We ran HISS on ScTa4Fe5(110) surface (P4/mmm) (8.6 Å thick film) and found that its magnetic moment per atom is 0.6 μ_B/atom.
We ran r2SCAN on TiTaO4(001) surface (P21/c) (10.1 Å thick film) and found that its magnetic moment per atom is 0.2 μ_B/atom.
When V2TaNbO8 (Immm) is calculated with r2SCAN, the magnetic moment per atom is 0.3 μ_B/atom.
When WMn2Ga(110) surface (Fm-3m) (8.3 Å thick film) is calculated with mBEEF, the magnetic moment per atom is 1.2 μ_B/atom.
When MnFe2Ni4Ga (Amm2) is calculated with WC, the magnetic moment per atom is 1.2 μ_B/atom.
We ran r2SCAN on Mn3C2(0001) surface (R-3c) (8.8 Å thick film) and found that its magnetic moment per atom is 1.5 μ_B/atom.
When YCo2In (Pmma) is calculated with HSE06, the magnetic moment per atom is 0.9 μ_B/atom.
We ran PBEsol on PtNi2Cu3(11-20) surface (P3m1) (6.5 Å thick film) and found that its magnetic moment per atom is 0.2 μ_B/atom.
We ran PBEsol on Ba2CoN2(010) surface (C2/m) (8.4 Å thick film) and found that its magnetic moment per atom is 0.3 μ_B/atom.
We ran r2SCAN on MnFeCoPd(110) surface (P4mm) (3.8 Å thick film) and found that its magnetic moment per atom is 2.4 μ_B/atom.
We ran PBEsol+SOC on Mn2ZrWO8 (Cmmm) (remark: not the ground state) and found that its magnetic moment per atom is 0.7 μ_B/atom.
When Cs2TlMnCl6(110) surface (Fm-3m) (14.9 Å thick film) is calculated with HSE12s, the magnetic moment per atom is 0.4 μ_B/atom.